With HSE06, we obtain for a (101)-oriented surface of tetragonal CHf2In2Ti4 (No. 139) (film thickness 14.7 Å) an E_vac − E_F of 4.33 eV.
With BEEF-vdW, we obtain for a (110)-oriented surface of orthorhombic GeNi5 (No. 67) (film thickness 8.1 Å) an E_vac − E_F of 5.17 eV.
Calculations on a (010)-oriented surface of orthorhombic Au3La3Mg2Sn (No. 38) (film thickness 6.5 Å) with r²SCAN yield an E_vac − E_F of 2.88 eV.
With optB88-vdW, we obtain for a (111)-oriented surface of cubic IrRh3 (No. 221) (film thickness 10.9 Å) an E_vac − E_F of 5.37 eV.